Simulation summary

We ran HSE06 on a thin (11-20)-oriented layer of AsAuLa (about 9 Å thick, orientation given in the ordered crystal's axes, with nickel in place of the outermost gold) (remark: doubtful: this k-mesh is coarse for a metal) and found that its work function is 3.06 eV. When the (010) surface of Fe4Co (space group Fmmm) (7.9 Å film) is calculated with r²SCAN, the work function is 4.89 eV. We ran PBEsol on the (11-20) surface of ordered Hf0.5Zr0.5B2 (space group P6/mmm) (6.3 Å slab) and found that its work function is 4.18 eV. We ran PBEsol on the (10-10) surface of Ga2RuSc4Zn (space group R-3m) (5.3 Å slab) and found that its work function is 3.50 eV. When the (010) surface of Ti2W (space group P2_1/m) (6.7 Å slab) is calculated with HSE06, the work function is 4.53 eV. When a 2D form of GeNi5S2 (space group I4/mmm) (1-layer) is calculated with r2SCAN+rVV10, the work function is 5.31 eV. When the (001) surface of CrPd4 (space group I4/m) (7.7 Å slab) is calculated with HSEsol (remark: not the ground state), the work function is 4.88 eV. When the (110) surface of Ag2Ca3Zn (space group P4/mmm) (10.2 Å slab) is calculated with LDA, the work function is 3.10 eV. When the (11-20) surface of H6K2NiPd (space group P-3m1) (11.2 Å slab) is calculated with HSE06, the work function is 2.32 eV. We ran MGGAC on the (110) surface of YRhPdIn (space group F-43m) (9.4 Å film) and found that its work function is 3.70 eV. We ran PBEsol on the (110) surface of Cu2GaTi (space group Fm-3m) (6.3 Å slab) and found that its work function is 4.63 eV. We ran r2SCAN+SOC on the (10-10) surface of La2Sc (space group R32) (7.1 Å film) and found that its work function is 2.78 eV. When the (10-10) surface of Co3FeY2 (space group P6_3/mmc) (13.2 Å slab) is calculated with HISS (remark: doubtful: the cells may be in different spin or electronic states, so their differences needn't come from the stated change), the work function is 2.73 eV. We ran HSE06 on the (11-20) surface of AuSb (space group R-3m) (4.1 Å slab) and found that its work function is 4.63 eV. When the (100) surface of FeIr2Ni (space group I-4m2) (5.5 Å slab) is calculated with r²SCAN (remark: doubtful), the work function is 5.06 eV. We ran PBEsol on the (100) surface of AuNdSb2 (space group P4/nmm) (6.6 Å slab) and found that its work function is 3.99 eV. When the (100) surface of Co2Ni5Pd2 (space group C2/m) (10.2 Å slab) is calculated with PBEsol, the work function is 4.56 eV. When a (101) film of LaSc5Zn4 (about 10 Å thick (on the ordered crystal's own axes), with Hf for the outermost Sc) is calculated with PBEsol, the work function is 3.74 eV. When the (010) surface of Nb5Cr (space group Cmmm) (13.4 Å film) is calculated with r2SCAN+rVV10, the work function is 4.65 eV. When the (001) surface of Al8Co2Fe (space group Immm) (15.9 Å slab) is calculated with TM (remark: not the ground state; doubtful), the work function is 4.54 eV. When the (100) surface of Co2Ga2Y (space group I4/mmm) (4.0 Å slab) is calculated with PBEsol, the work function is 4.06 eV. We ran HSE06 on the (001) surface of Ca2In3Pd2 (space group C2/m) (13.6 Å slab) and found that its work function is 3.85 eV. We ran BEEF-vdW on the (100) surface of YPt2GaGe (space group P4/nmm) (8.3 Å film) and found that its work function is 4.36 eV. When a (11-20) film of Fe3CoNi (about 7 Å thick) is calculated with WC (remark: not the ground state), the work function is 3.82 eV.